First-principles data

r2SCAN on HSE06 geometries run on 4H-carborundum (P6_3mc), Si–H defect pair (Si_{C}–H_{i}), 4H polytype, charge 0, spin 1/2, on the hexagonal site of C, about Cs symmetry, nucleus: Si with 1 H at 1.66 Å and 4 Si at 2.15 to 2.19 Å, part of the defect, 1.66 Å from the atom with the most spin (remark: this charge is never the stable one; the isotropic part lacks core polarization) finished: Fermi-contact hyperfine coupling a for silicon-29 = -40.4 MHz, anisotropic part b of the silicon-29 hyperfine interaction (where A∥ = a + 2b) = -10.5 MHz